crystal & symmetry & case & theory & remark & result \\
\hline
In on P's site near the interface of Al2O3 on In-terminated InP(001) & - & 1.1 Å into the InP from interface 2, the lower cation-terminated (001) face of InP against Al2O3, at a site bonded to 4 In & HISS & one site in one model; includes a wider rearrangement of the stack; the same calculation in HSE06 missed its lab check & U_eff (q = +3) 0.01 eV; U_eff (q = +2) 1.07 eV; U_eff (q = +1) -0.34 eV; U_eff (q = 0) 0.54 eV; U_eff (q = -1) 0.27 eV \\
Ta2N & P-31m & S trapped at a vacancy of N, the lowest of the inequivalent N sites, S next to 6 Ta & r2SCAN & - & minimum S-Ta distance 2.32 Å; S–vacancy distance (vacancy on the nearest ideal N site) 0.00 Å \\
Ru(0001), with a quarter layer of O in hcp hollows (2×2) & - & band of the antisymmetric Ru-O stretch of O bonded to three Ru and Ti (one mode per cell) at the reacting site after the step TiCl4 → TiCl3* + Cl*, 1.0 nm² cell & PBEsol & the product may have lower forms & mean internuclear distance r of the bonds taking part in the stretch 2.138 Å \\
polar o-Hf$_{0.5}$Zr$_{0.5}$O$_2$ co-doped with cation-site Y (3.12%) and anion-site F (1.56%) & - & stress-free, one SQS (Zr$_{16}$Hf$_{15}$YO$_{63}$F), homogeneous switching, polar layers become spacers and spacers become polar & r²SCAN+rVV10 & not checked against measurements; another path to the same state is lower & ferroelectric switching barrier 100.5 meV per formula unit \\
cubic AlSc & Pm-3m & Ge-on-Al substitution (Ge$_{\mathrm{Al}}$) & r2SCAN & not checked against measurements & solution energy of Ge relative to bulk Ge and bulk Al -0.07 eV \\
amorphous In-Ga oxide (In:Ga = 1:5) & - & Ga atom (with a share of the trapped electrons; neighbours O at 1.93, 1.96 and 2.00 Å; nearest metal Ga at 2.62 Å; 1.3 Å from the defect) at an O vacancy (charge 0; the missing O was bonded to 1 In and 2 Ga; nearest metals Ga at 1.3 Å, Ga at 1.4 Å, In at 2.6 Å, Ga at 3.3 Å and In at 3.7 Å) & LAK ΔSCF on r²SCAN geometries & not checked against measurements; a learned potential made the glass & Ga 2p XPS binding energy shift vs. the mean over Ga atoms in the defect-free film -0.25 eV \\
free-standing (001) slab of antipolar orthorhombic (Pbca) Hf$_{0.5}$Zr$_{0.5}$O$_2$ with 6 cation layers & - & indexed on a 10.0 × 5.2 × 5.1 Å cell, Hf and Zr in alternate planes, bare, doped with 1 La for Hf and 1 interstitial H per 53 Å² cell, dopants in the middle layers & r²SCAN+rVV10 & not checked against measurements; includes a rearrangement of a face & solution energy relative to hexagonal La$_2$O$_3$, H$_2$O and monoclinic HfO$_2$ 0.405 eV per La; magnitude of the change in the vacuum-level step ΔE$_{vac}$ due to doping 0.18 eV \\
Si-Si scission by F⁻(aq) (Si model cluster: SiH$_2$(SiH$_3$)-SiH$_3$) & - & plus 4 explicit H2O, etchant conc. 1 M, proceeding associatively & LC-ωPBE-D3(BJ)/SMD//B3LYP-D4 & this method missed its lab check & Gibbs energy ΔG of the post-reactive complex relative to the reactants at infinite separation (25 °C) -14.6 kJ mol⁻¹ \\